crystal & system & functional & remark & result \\
\hline
a-Al$_2$O$_3$ with an OH site density of 7.2 sites/nm² & reaction [C5H7O2]* + Hf(NMe2)4 → NMe2* + [C5H7O2]Hf(NMe2)3* (Hf(NMe2)4 = tetrakis(dimethylamido)hafnium) at a full inhibitor layer of acetylacetone (enol) (bound by Hacac + OH* → C5H7O2* + H2O; 3.6 per nm²), less one molecule per cell,, 1.11 nm² supercell, gas pressure 10 Pa & transition-state theory on r2SCAN+rVV10 & not checked against measurements; an unconfirmed saddle; one patch of a glass that a learned potential made; the slab has a lower form; with estimated vibrations & log10 of the prefactor of the reaction from the adsorbed state in s⁻¹ (250 °C) 7.6; log10 of the rate constant of the reaction from the adsorbed state in s⁻¹ (250 °C) -15.6 \\
bare Ru(0001) slab & reaction HfCp(NMe2)3 → Hf(C5H5)(NMe2)2* + NMe2* (HfCp(NMe2)3 = (cyclopentadienyl)tris(dimethylamido)hafnium) at a full inhibitor layer of ethanethiol (bound by EtSH → C2H5S* + ½ H2; 6.3 per nm²), 1.57 nm² supercell, gas pressure 10 Pa & transition-state theory on r2SCAN+rVV10 & not checked against measurements; from a constrained structure, not a true saddle; with estimated vibrations & log10 of the prefactor of the reaction from the adsorbed state in s⁻¹ (250 °C) 8.4; log10 of the rate constant of the reaction from the adsorbed state in s⁻¹ (250 °C) -47.1 \\
bare Cu(111) & reaction HfCpCl3 → Hf(C5H5)Cl2* + Cl* (HfCpCl3 = trichloro(cyclopentadienyl)hafnium) at a full inhibitor layer of butanethiol (bound by BuSH → C4H9S* + ½ H2; 6.1 per nm²), 1.48 nm² cell, gas at 10 Pa & transition-state theory on r2SCAN+rVV10 & not checked against measurements; a surface atom is drawn up, over an unknown barrier; from a constrained structure, not a true saddle; its electronic state is in doubt; with estimated vibrations & log10 of the prefactor of the reaction from the adsorbed state in s⁻¹ (250 °C) 12.7; log10 of the rate constant of the reaction from the adsorbed state in s⁻¹ (250 °C) -23.8 \\
bare W(110) slab & reaction [C4H7O]* + MoO2Cl2 → Cl* + [C4H7O]MoO2Cl* at a full inhibitor layer of butanal (bound by butanal → C4H7O* + ½ H2; 4.0 per nm²), 1.48 nm² supercell, gas pressure 10 Pa & transition-state theory on r2SCAN+rVV10 & not checked against measurements; a higher saddle may lie on the way; with estimated vibrations & log10 of the prefactor of the reaction from the adsorbed state in s⁻¹ (400 °C) 13.2; log10 of the rate constant of the reaction from the adsorbed state in s⁻¹ (400 °C) 5.4 \\